Q: What does r2SCAN give for cubic Sc₄Si₃ (space group I-43d, #220)?
A: The colour CIELAB (L*) is 75, the colour CIELAB (a*) is -1, the colour CIELAB (b*) is 4 and the colour CIELAB (C*) is 4.

Q: What does r2SCAN give for rhombohedral Zn₂Au₄MgSc (space group R-3m, #166)?
A: The volume is 16.9 Å³/atom.

Q: What does r2SCAN give for tetragonal Zn₂Cu₃Nb (space group P4/mmm, #123)?
A: The colour CIELAB (L*) is 73, the colour CIELAB (a*) is 16, the colour CIELAB (b*) is -3 and the colour CIELAB (C*) is 16.

Q: What does r2SCAN give for Zr3ZnIn2 (space group P4/mmm)?
A: The nearest neighbours (Zr–Zn) is 2.90 Å, the nearest neighbours (In–In) is 3.12 Å and the nearest neighbours (Zr–Zr) is 3.12 Å.

Task: estimate the r2SCAN result for orthorhombic Cu₂BaP₄ (space group Fddd, #70).
Answer: reflectance (450 nm) 42 %, reflectance (550 nm) 43 %, reflectance (633 nm) 40 % and reflectance (650 nm) 40 %

Q: What does HSE06 give for RbTlWS4 (space group P21/m)?
A: The calculated least direct gap is 2.97 eV, the calculated band gap with spin-orbit coupling is 2.75 eV and the calculated least direct gap with spin-orbit coupling is 2.93 eV.

Task: estimate the r2SCAN result for orthorhombic Pd₃HfSc₂ (space group Cmmm, #65).
Answer: nearest neighbours (Hf–Pd) 2.75 Å and nearest neighbours (Sc–Pd) 2.85 Å

Task: estimate the r2SCAN result for tetragonal Al₂PtSrGe (space group I4mm, #107).
Answer: bulk modulus 87 GPa

Task: estimate the r2SCAN result for trigonal Al₂MgO₄ (space group P3m1, #156).
Answer: calculated least direct gap 5.49 eV

Q: What does r2SCAN give for La5In4 (space group C2/m)?
A: The nearest neighbours (In–In) is 2.96 Å and the nearest neighbours (La–In) is 3.32 Å.

Task: estimate the r2SCAN result for VPd4Pt4 (space group I4/mmm).
Answer: states at the Fermi level 1.17 per eV per atom

Q: What does r²SCAN+U give for Ca2TbUO6 (space group R3)?
A: The electron mass (in the ab plane) is 7.5 m_e and the electron mass (along c) is 5.8 m_e.

Q: What does r2SCAN give for orthorhombic NiCo₅ (space group Cmmm, #65)?
A: The resistivity times mean free path along worst axis is 7.61 ×10⁻¹⁶ Ω m² and the spin polarisation of current is 56 %.

Q: What does r2SCAN give for monoclinic CeLi₂Cs₂O₄ (space group C2/m, #12)?
A: The electrons per atom (filled shells, Cs 5p) is 5.9, the band centre from the valence band top (filled shells, Cs 5p) is -7.87 eV, the electrons per atom (filled shells, Ce 5d) is 1.5, the band centre from the valence band top (filled shells, Ce 5d) is -1.91 eV, the electrons per atom (filled shells, Ce 4f) is 0.9 and the band centre from the valence band top (filled shells, Ce 4f) is -0.68 eV.

Task: estimate the r2SCAN result for rhombohedral Hf₂GeAs (space group R-3m, #166).
Answer: elastic constant (C11) 222 GPa, elastic constant (C12) 67.5 GPa, elastic constant (C13) 95.4 GPa, elastic constant (C33) 192 GPa, elastic constant (C44) 106 GPa and elastic constant (C14) 39.4 GPa

Q: What does r2SCAN give for orthorhombic Ga₂Ti (space group Cmmm, #65)?
A: The mean Bader basin volume (Ti) is 11.4 Å³ and the mean Bader basin volume (Ga) is 17.5 Å³.

Task: estimate the r²SCAN+rVV10 result for monoclinic Nb₄SnSe₈ (space group C2/m, #12).
Answer: resistivity times mean free path along worst axis 208 ×10⁻¹⁶ Ω m²

Q: What does r2SCAN give for orthorhombic Al₂ZnPt₂NiZr₃ (space group Amm2, #38)?
A: The interband ε2 (0.5 eV) is 30, the interband ε2 (0.75 eV) is 30, the interband ε2 (1 eV) is 29, the interband ε2 (1.25 eV) is 29, the interband ε2 (1.5 eV) is 31 and the interband ε2 (2 eV) is 27.

Task: estimate the r²SCAN shifted to the HSE06 gap result for Ac(SeO4)Cl (space group C2/m).
Answer: refractive index at 589 nm (along b) 1.70, refractive index at 589 nm (along c) 1.76 and refractive index at 589 nm (perpendicular to the bc plane) 1.79

Task: estimate the r2SCAN result for monoclinic Au₂PdSr₂ (space group C2/m, #12).
Answer: volume 26.6 Å³/atom

Task: estimate the r²SCAN+U+rVV10 result for triclinic Cr₂KF₁₂ (space group P-1, #2).
Answer: volume 12.7 Å³/atom

Task: estimate the r2SCAN result for Nd4Ga2O9 (space group P21/c).
Answer: formation energy -3.16 eV/atom

Q: What does r2SCAN give for orthorhombic Cu₁₃Pd₃ (space group Amm2, #38)?
A: The states at the Fermi level per eV per atom of its element (Pd 4d) is 0.23 and the states at the Fermi level per eV per atom of its element (Cu 3d) is 0.11.

Task: estimate the r2SCAN result for MgCoSi2 (space group Cmcm).
Answer: field gradient Vzz (Mg) -2.39 ×10²¹ V/m², field gradient's asymmetry (Mg) 0.94, quadrupole coupling size (Mg) 11.5 MHz, highest NQR line (Mg) 3.07 MHz, field gradient Vzz (Co) 1.51 ×10²¹ V/m² and field gradient's asymmetry (Co) 0.67

Task: estimate the r²SCAN+U+rVV10 result for monoclinic CrK₂RbCl₆ (space group P2₁/c, #14).
Answer: quadrupole coupling size (K) 1.84 MHz, highest NQR line (K) 1.03 MHz, field gradient Vzz (Cr) 0.81 ×10²¹ V/m², field gradient's asymmetry (Cr) 0.42, quadrupole coupling size (Cr) 2.94 MHz and highest NQR line (Cr) 1.51 MHz

Task: estimate the r²SCAN+U result for rhombohedral NiAsO₂ (space group R-3m, #166).
Answer: mean Bader charge (Ni) 1.36 e, mean Bader charge (As) 0.98 e and mean Bader charge (O) -1.17 e

Q: What does r2SCAN give for orthorhombic InRu₂Sc₈ (space group Imm2, #44)?
A: The bulk modulus is 81 GPa.

Q: What does r2SCAN give for orthorhombic Ga₂Ba₃Si₃ (space group Cmcm, #63)?
A: The volume is 27.7 Å³/atom.

Task: estimate the r²SCAN+U shifted to the HSE06 gap result for monoclinic KFe₃H₂As₄O₁₆ (space group C2/c, #15).
Answer: refractive index at long wavelengths 1.79, electronic permittivity 3.19, refractive index at 589 nm 1.83, birefringence at long wavelengths 0.041, birefringence at 589 nm 0.041 and Abbe number 24

Q: What does r²SCAN+U give for monoclinic CeCs₄F₇ (space group C2/m, #12)?
A: The electrons per atom (filled shells, F 2p) is 5.7 and the band centre from the valence band top (filled shells, F 2p) is -4.78 eV.

Q: What does r²SCAN+U give for tetragonal MnCdSrF₆ (space group P4₂nm, #102)?
A: The electron density of states mass is 0.34 m_e, the effective density of conduction states at 300 K is 5e+18 per cm³, the distance to the next conduction band of its spin is 1.21 eV, the distance to the conduction bottom of the other spin is 0.27 eV, the hole mass is 7.4 m_e and the hole density of states mass is 13 m_e.

Q: What does r2SCAN give for monoclinic Sn₅Pd₄Mg (space group C2/m, #12)?
A: The nearest neighbours (Pd–Sn) is 2.74 Å and the nearest neighbours (Mg–Pd) is 2.75 Å.